Computed values

DD-RSH-CAM gives fluorine at an interstitial site (Fᵢ) in t-Te a distance between F and its nearest neighbor Te in the +1 charge state of 2.13 Å and a distance between F and its nearest neighbor Te in the -1 charge state of 2.38 Å.